Within the study of a magnetic slab (r²SCAN), Al1 As4 Mn2 Si1 [I$\bar{4}$, no. 82] is found to have a surface moment enhancement Δm of the element with the largest magnetic moment of -0.13 μB. Within the study of a magnetic slab (r²SCAN), full-Heusler Co$_{2}$MnAl is found to have a surface moment enhancement Δm of the element with the largest magnetic moment of 0.55 μB.